First-principles data

r2SCAN gives substitutional Mg on the Bi site in Bi₂Se₃O₁₀ [C2/c] (sublattice concentration 1/4) a total spin magnetic moment of the cell of 1 μB and a highest spin moment of any atom of 0.202 μB.
r2SCAN predicts that the (001) facet of FePTe [P2₁/c] (13.7 Å thick) has a surface energy of 1.13 J m⁻².
PBEsol gives the (11-20) surface of Cs2NaMnH6 [P-3m1] (9.3 Å film) a surface energy of 0.23 J m⁻².
HSE06 predicts that Nb substituting for Mo (site 2 of 4) in TiMo7 [P4/mmm] (1 in 28) has a D(E) averaged from about 0.4 eV below to about 0.4 eV above EF of 0.433 states/eV per atom.
HSE06 predicts that a neutral Te-on-Se antisite defect (site 3 of 3) in ZnInGaSe₃Te [P1] (vs. pure elements, 35 atoms/cell) (remark: doubtful: it includes the strain energy of another functional's geometry) has a defect formation enthalpy ΔHf of 0.54 eV.
optB88-vdW gives CsLaSTe [R3m] a theoretical VBM–CBM gap of 1.58 eV.
LDA predicts that the (11-20) surface of Al5As2Sb3 [R3m] (4.2 Å film) has an E_vac − E_VBM of 5.50 eV.
r2SCAN+D3(BJ)+SOC predicts that ScPt₅Zn₄ intermetallic [P4/mmm] (remark: doubtful: it includes the strain energy of another functional's geometry) has an enthalpy of formation of -0.73 eV/atom.